{"compound": "amorphous InGaZnO4 of low density (5.24 g/cm³)", "system": "In atom (bonded to 4 O; 3.98 Å from the defect) at an O vacancy (charge 0; the missing O was bonded to 2 Ga and 1 Zn; nearest metals Zn at 1.5 Å, Ga at 1.5 Å, Ga at 2.6 Å, In at 3.3 Å and In at 3.8 Å)", "method": "r2SCAN", "remark": "not checked against measurements; a learned potential made the glass; includes a lasting rearrangement of the glass; with the core hole its sign may differ", "initial-state In 1s binding-energy shift (relative to its element's mean in the defect-free film) [eV]": 0.23, "initial-state In 1s binding-energy shift (relative to the same atom without the defect) [eV]": -0.09}
{"compound": "non-crystalline In–Ga–Zn oxide with [In]:[Ga]:[Zn] = 1:3:2", "system": "In atom (bonded to 5 O; 3.63 Å from the defect) at an O vacancy holding two H (charge +2; as one H on metal and a hydroxyl; the missing O was bonded to 2 Ga and 1 Zn; nearest metals Ga at 1.7 Å, Zn at 1.9 Å, Ga at 2.5 Å, Ga at 3.1 Å and In at 3.5 Å)", "method": "r2SCAN", "remark": "not checked against measurements; a learned potential made the glass; without the cell's charged background, about 0.2 eV higher per unit of positive charge; with the core hole its sign may differ", "initial-state In 1s binding-energy shift (relative to its element's mean in the defect-free film) [eV]": 0.09, "initial-state In 1s binding-energy shift (relative to the same atom without the defect) [eV]": 0.00}